Crystal & Case & observed & Functional & Mean phonon thermal conductivity κ$_{ph}$ at 300 K calculated using r2SCAN with van der Waals corrections [W/(m K)] & Lattice contribution to the thermal conductivity along the least conducting axis at 300 K, calculated by solving the BTE with the r²SCAN functional [W/(m K)] & κ$_L$,max/κ$_L$,min at 300 K (r2SCAN, BTE) & Mean fractional phonon linewidth at T = 300 K from r²SCAN Boltzmann transport calculations [%] & Wigner coherence term as a fraction of the total lattice thermal conductivity at 300 K (r2SCAN, Boltzmann transport) [%] \\
\hline
rock-salt NaI & temperature: 300 & thermal conductivity 1.33 W/(m K) (NaCl structure, 298 K) & Boltzmann equation in r2SCAN+rVV10 & 2.14 & 2.14 & 1.00 & 7.6 & 3 \\